AgHg2AlTe4 (space group I-42m)
functional: r²SCAN+rVV10
lattice thermal conductivity along a at 300 K by the Boltzmann equation in r2SCAN: 0.59 W/(m K)
lattice thermal conductivity along b at 300 K by the Boltzmann equation in r2SCAN: 0.59 W/(m K)
lattice thermal conductivity along c at 300 K by the Boltzmann equation in r2SCAN: 0.44 W/(m K)
free path beyond which half of the heat is carried at 300 K by the Boltzmann equation in r2SCAN: 14.2 nm
mean lattice thermal conductivity with one isotope of each element at 300 K by the Boltzmann equation in r2SCAN: 0.54 W/(m K)
share of the heat-carrying phonons' scattering that is by four-phonon collisions at 300 K by the Boltzmann equation in r2SCAN: 41.0 %

Ga5GeAs3Te (space group P1)
functional: r²SCAN+rVV10
lattice thermal conductivity along a at 300 K by the Boltzmann equation in r2SCAN: 16.24 W/(m K)
lattice thermal conductivity along b at 300 K by the Boltzmann equation in r2SCAN: 16.05 W/(m K)
lattice thermal conductivity along c at 300 K by the Boltzmann equation in r2SCAN: 16.09 W/(m K)
free path beyond which half of the heat is carried at 300 K by the Boltzmann equation in r2SCAN: 179.8 nm
mean lattice thermal conductivity with one isotope of each element at 300 K by the Boltzmann equation in r2SCAN: 16.49 W/(m K)
share of the heat-carrying phonons' scattering that is by four-phonon collisions at 300 K by the Boltzmann equation in r2SCAN: 8.1 %